DFT results

Calculations on orthorhombic VCoAs (Pnma) with r²SCAN yield a rms displacement at 298 K (As, a) of 0.059 Å, a rms displacement at 298 K (As, b) of 0.057 Å and a rms displacement at 298 K (As, c) of 0.059 Å.